Calculated properties

Calculations on CuZn5S5Cl [Pmc21] with r²SCAN+rVV10 yield a mean atomic volume of 19.4 A^3/atom. With HSE06, we obtain for ordered Sc$_{0.25}$Al$_{0.75}$N [#65] a calculated smallest valence-to-conduction band separation at the same k-point of 2.96 eV.